{"compound": "Co3Pt3Ni2", "space_group": "Immm", "system": "(010) surface, 9.3 Å film", "method": "LDA", "magnetic moment [μ_B/atom]": 0.99}
{"compound": "Mo3SeS3Te2", "space_group": "Cm", "method": "HSE06", "calculated energy gap [eV]": 1.10}
{"compound": "ZnB2C8N8", "system": "neutral C-on-N antisite (site 2 of 2) in a sheet, 19-atom cell", "method": "HSEsol", "remark": "doubtful", "EA [eV]": 8.72}
{"compound": "cesium copper sulfide CsCuS4", "space_group": "P2_12_12_1, orthorhombic", "system": "point defect Se_S (next to 1 Cu and 1 S), 1 in every 32 substituted", "method": "HSE06", "calculated largest spacing between adjacent energy levels near the Fermi level [eV]": 2.801, "calculated energy gap between occupied and unoccupied states [eV]": 2.801}
{"compound": "Ag-Cu-Al compound AgCu3Al3", "space_group": "R3m, rhombohedral", "method": "EAM (force field)", "Voigt–Reuss–Hill shear modulus [GPa]": 30.28, "VRH-averaged elastic modulus E [GPa]": 82.28, "elastic constant C11 [GPa]": 148.1, "elastic constant C12 [GPa]": 80.71, "elastic constant C13 [GPa]": 71.93, "elastic constant C33 [GPa]": 131.3}
{"compound": "CsRbAg6Te4", "space_group": "C2/m", "method": "HISS+SOC", "calculated energy gap [eV]": 2.63}
{"compound": "scandium gallium aluminum nitride ScGa2AlN4", "space_group": "Cmmm, orthorhombic", "system": "point defect Ti_Ga, 1 in every 8 substituted", "method": "AM05", "remark": "doubtful: the moment doesn't fit the electron count, so bands are partly filled on this k-mesh", "net spin magnetization integrated over the cell [μB]": 0.528, "highest spin moment of any atom [μB]": 0.333}
{"compound": "Ba2Ca2MnCoN4", "space_group": "Cm, monoclinic", "method": "r2SCAN", "ρ [g/cm^3]": 4.477, "⟨dNN⟩ [angstrom]": 2.103, "cell length a [angstrom]": 12.35, "unit-cell parameter b [angstrom]": 4.993, "length of lattice vector c [angstrom]": 8.240, "conventional unit cell angle β [degrees]": 130.0}
{"compound": "CdZn3S2Te2", "space_group": "P3m1, trigonal", "method": "HSE06", "calculated energy gap [eV]": 1.27}
{"compound": "terbium silver telluride TbAgTe2", "space_group": "P-42_1m, tetragonal", "system": "(001) face, 9.4-Å-thick slab", "method": "r2SCAN", "remark": "not the ground state; doubtful", "calculated energy gap [eV]": 0.69}
{"compound": "nickel copper telluride NiCuTe", "space_group": "F-43m, cubic", "system": "(110) face, 8.2-Å-thick slab", "method": "LDA", "remark": "doubtful: it includes the strain energy of another functional's geometry", "specific surface energy [J/m^2]": 0.96}
{"compound": "Rh-Pt-Bi compound RhPt2Bi4", "space_group": "C2/m, monoclinic", "method": "PET-MAD-S 1.6 (machine-learned potential)", "minimum optical phonon frequency ω_min at the Γ point (imaginary modes negative) [cm^-1]": 34.22}
{"compound": "gallium aluminum sulfide GaAlS3", "space_group": "Pnma, orthorhombic", "system": "point defect Li_i^0, supercell size: 40 atoms, reference: pure elements", "method": "r2SCAN", "defect formation energy [eV]": -0.29}
{"compound": "tin oxide Sn3O4", "space_group": "P2_1/c, monoclinic", "system": "point defect Ta_Sn (3-fold site), 1 in every 12 substituted", "method": "MS-B86bl", "net spin magnetization integrated over the cell [μB]": 1}
{"compound": "Pd-Zn compound PdZn5", "space_group": "Amm2, orthorhombic", "system": "(110) face, 7.0-Å-thick slab", "method": "PBEsol", "calculated energy gap [eV]": 0.00}
{"compound": "strontium bismuth niobium oxide Sr2BiNbO6", "space_group": "R3, rhombohedral", "system": "point defect O_i^0, 30-atom simulation cell", "method": "HSE06", "remark": "doubtful", "calculated largest spacing between adjacent energy levels near the Fermi level [eV]": 1.437}
{"compound": "Cu2ZnGeTe4", "space_group": "I-4, tetragonal", "system": "point defect Br_Te, 1 in every 16 substituted", "method": "r2SCAN", "cell length a [angstrom]": 6.002, "length of lattice vector c [angstrom]": 12.11, "mean dopant–neighbour distance over the 4 closest atoms [angstrom]": 2.714, "atomic volume change ΔΩ/Ω0 [%]": 0.216}
{"compound": "Fe-Al compound FeAl5", "space_group": "P2_1/m, monoclinic", "system": "point defect Fe_i^0, 36-site supercell, μ_Fe at the Fe-rich limit", "method": "HSE06", "remark": "doubtful: it includes the strain energy of another functional's geometry", "defect formation energy [eV]": 1.99}
{"compound": "Zr2Ag4Zn3", "space_group": "Fmmm", "system": "(001) surface, 20.1 Å film", "method": "SevenNet-l3i5 (machine-learned potential)", "specific surface energy [J/m^2]": 0.83}
{"compound": "Hf3AlCN", "space_group": "P-3m1, trigonal", "system": "point defect Si_C, 1 in every 8 substituted", "method": "r2SCAN", "remark": "doubtful: the average over energy may be far from the value at the Fermi level itself, and can even change the other way", "D(E) averaged from about 0.4 eV below to about 0.4 eV above EF [states/eV per atom]": 0.339}
{"compound": "MoSSe", "space_group": "R3m", "system": "sheet, 1 layer", "method": "MS1", "reciprocal of the direction-averaged inverse hole effective mass [m0]": 0.590}
{"compound": "Ta-Mn-Co compound TaMnCo2", "space_group": "Fm-3m, cubic", "method": "HISS", "calculated energy gap [eV]": 0.00}
{"compound": "Co-Cu-Al compound CoCu2Al4", "space_group": "R-3m, rhombohedral", "method": "HSE06", "highest spin moment of any atom [μB]": 1.729}
{"compound": "Ga2Al4P5Se", "space_group": "Cm, monoclinic", "system": "long dopant–dopant distance", "method": "r2SCAN", "E_int of the pair (< 0 for attraction) [eV]": 0.116}